Simulation summary

Calculations on triclinic Al1 In1 Se3 Te1 Zn1 [P1] with r²SCAN yield a r2SCAN gap without SOC of 1.77 eV.
With r²SCAN, we obtain for triclinic C18H16ClN2OP [P-1] a r2SCAN gap without SOC of 2.93 eV.
Calculations on RbLu2CuSeS3 [Cmcm] with r²SCAN yield a r2SCAN gap without SOC of 1.14 eV.
Calculations on Sr2BiAlO6 [P21/c] with r²SCAN yield a r2SCAN gap without SOC of 1.52 eV.